Simulation summary

Crystal & Space group & System & Functional & Surface energy σ [J/m²] \\
\hline
yttrium sulfide YS2 & C2/m & (010)-oriented surface, 6.4-Å-thick slab & DFT (PBEsol) & 0.8 \\